| formula | symmetry | method | electronic density of states near the Fermi level (within about 0.4 eV) [states/eV per atom] | enthalpy of mixing ΔH_mix from the Pmm2 end members In4NAs3 and In4NSb3 [meV atom⁻¹] |
|---|---|---|---|---|
| orthorhombic In4NSb2As | #25 | r²SCAN+D3(BJ)-ATM | 0.152 | 36.09 |